Simulation summary

formula, space group, functional, remark, ρ(300 K) [μΩ·cm], experiment
Be (beryllium), P63/mmc, DFT (PBEsol), doubtful, 3.5, "resistivity 4 μΩ cm (298 K, conductivity)"